Computed values

orthorhombic TaSc2Mg in #65
functional: PBEsol
ΔEf: 0.1 eV/atom